DFT results

In experiments on Fe (Im-3m), the density is 7.87 g/cm³ (α, bcc, 298 K) and a = 2.866 Å (bcc, polycrystal, 298 K, high-purity vacuum-melted iron). With DFT-PBEsol, we obtain for alpha-iron a ρ_calc of 8.583 g/cm3, a mean NN distance of 2.412 angstrom, an a-axis lattice constant of 2.785 angstrom and a mean distance d_avg of the 8 nearest atoms from the Fe site of 2.412 angstrom.